CuIrS2 (P21/m) / DFT (PBEsol) / bulk elastic modulus: 124 GPa
MoNb2W5 (Cmcm) / PET-OMat-S (machine-learned potential) / bulk elastic modulus: 258 GPa
Sc8C2BiPb3 (Amm2) / PET-OMat-S (machine-learned potential) / bulk elastic modulus: 72 GPa
W3SeS5 (Cm) / GFN1-xTB (tight binding) (remark: doubtful: it relaxed to a cell whose proportions differ from the given one's by over 8%) / bulk elastic modulus: 61 GPa
Cu2GeO3 (Cc) / DFT (PBEsol) / bulk elastic modulus: 75 GPa
PtNi3V2Si6 (Fmm2) / PET-OMat-S (machine-learned potential) / bulk elastic modulus: 160 GPa
PtFe2Ta (I-4m2) / DFT (PBEsol) / bulk elastic modulus: 236 GPa
Cu3LaP2 (C2/m) / DFT (PBEsol) / bulk elastic modulus: 100 GPa